1. HfBe2C2 in P-3m1: r2SCAN bulk modulus 224 GPa
2. CoTiP in #62: PBE bulk modulus 211 GPa